First-principles data

We ran ωB97X-D3(BJ) on the gas-phase silylation Ir(acac)(CO)2 + SiH2Cl2 → Ir(SiHCl2)(CO)2 + Hacac (Hacac: acetylacetone (enol), acac: acetylacetonate) and found that its Ir-Si distance (new bond in the first product) is 2.31 Å, its Ir-Si Mayer bond order (new bond in the first product) is 0.89, its Hirshfeld charge on the Ir in the first product is -0.10 e, its H-O distance (new bond in the second product) is 1.01 Å and its H-O Mayer bond order (new bond in the second product) is 0.86. When gas-phase silyl group transfer between IrCl3 and Si2H6 producing Ir(SiH3)Cl2 and SiH3Cl is calculated with ωB97X-D3(BJ), the Ir-Si distance (new bond in the first product) is 2.34 Å, the Ir-Si Mayer bond order (new bond in the first product) is 1.03, the Hirshfeld charge on the Ir in the first product is 0.16 e, the Si-Cl distance (new bond in the second product) is 2.05 Å, the Si-Cl Mayer bond order (new bond in the second product) is 1.13 and the Hirshfeld charge on the Si in the second product is 0.34 e.